Li migration by the interstitial mechanism in Zr (P63/mmc) was studied in optB86b-vdW on r2SCAN geometries (remark: the same calculation in r2SCAN missed its lab check), where its energy of the highest saddle above the substitutional guest equals 1.80 eV.